{"formula": "interstitial O at the metastable form of the coincidence interface of Al-terminated θ-CuAl2(001) with Ta-terminated WC-type TaN(0001)", "case": "A = 1.08 nm² per solute, coincidence lattice of 3:15 surface meshes, azimuthal rotation 15°, TaN strained by 0.1% and -3.7%", "xc": "DFT (r2SCAN)", "remark": "not checked against measurements; an idealized interface, with no sites tried inside the TaN; the clean interface may be only metastable; the host has moments that may be an artifact; the conductor would break within itself first; the fracture surfaces are metastable", "free-surface segregation energy from an interstitial site in bulk CuAl2 (negative if bound) (solute on the CuAl2 fracture surface) [eV]": -0.82}